Computed values

zinc-blende GaP [F4̄3m], nearest-neighbor Zn_Ga–Hᵢ pair, charge -1, spin 1/2, about Cs symmetry, nucleus: P with 4 Ga at 2.36 to 2.38 Å, 2.38 Å from the atom with the most spin / DD-PBE0 on HSE06 geometries (remark: this charge is never the stable one; the isotropic part lacks core polarization) / isotropic ³¹P hyperfine coupling constant: 120 MHz / ³¹P anisotropic hyperfine coupling constant b (A∥ = a + 2b): 14.1 MHz
ZB InP, In_P, charge 0, spin 1, about C3v symmetry, nucleus: P with 4 In at 2.53 to 2.56 Å, 4.34 Å from the atom with the most spin, mean of 3 alike / r2SCAN on HSE06 geometries (remark: the isotropic part lacks core polarization) / isotropic ³¹P hyperfine coupling constant: 14.9 MHz / ³¹P anisotropic hyperfine coupling constant b (A∥ = a + 2b): 5.69 MHz